Calculated properties

We ran r2SCAN0 on ZrMn2O6 (space group P-31m) (at 5 GPa) (remark: not the ground state) and found that its calculated bandgap is 4.67 eV.
When HfAg5 (space group P4/mmm) (+1% biaxial strain in the (001) plane) is calculated with optB88-vdW, the calculated bandgap is 0.00 eV.
When Rb2FCl (space group R-3m) (on the lattice of Cs2FCl) is calculated with DFT-r2SCAN, the calculated bandgap is 4.96 eV.
When MgHf4InN2 (space group P-6m2) (on the lattice of MgTi4InN2) is calculated with DFT-r2SCAN, the calculated bandgap is 0.00 eV.
When YCuSnSeS₂ (space group Cc) is calculated with optB88-vdW, the calculated bandgap is 1.31 eV.
When CoNi2Ga3 (space group P4/mmm) (at 4 GPa) is calculated with AM05, the calculated bandgap is 0.00 eV.
When BaP3 (space group C2/m) (+3% biaxial strain in the (100) plane, other dimensions held) is calculated with DFT (LDA), the calculated bandgap is 0.49 eV.
We ran DD-r2SCANH on NaCd₂GaSe₄ (space group I4̄2m) and found that its calculated bandgap is 2.51 eV.
We ran DFT-HSE06 on magnesia (MgO) (+1.5% uniaxial strain parallel to [111]) and found that its calculated bandgap is 6.40 eV. When unstrained MgO (rock-salt, Fm-3m) is measured, the band gap is 7.8 eV (approximate).
We ran DFT-HSE06 on Sc₂Si (space group Cmcm) and found that its calculated bandgap is 0.00 eV.
We ran HISS on rocksalt indium(III) phosphide and found that its calculated bandgap is 0.00 eV. Experiment gives InP (cubic (-43m), F-43m) a band gap of 1.35 eV.
When GaAl2P3 (space group P3m1) is calculated with DD-r2SCANH, the calculated bandgap is 2.42 eV.
We ran vdW-DF3-opt2 on PbSe2 (space group P42/mnm) and found that its calculated bandgap is 0.00 eV.
We ran DFT-HSE06 on B₄NP₂Sb (space group P3m1) and found that its calculated bandgap is 0.00 eV.
We ran DFT-HSE06 on Ca₂ZnO₃ (space group Immm) and found that its calculated bandgap is 4.37 eV.
When ordered Ga₀.₅Al₀.₅As (space group C2/m) is calculated with DFT-r2SCAN, the calculated bandgap is 0.50 eV.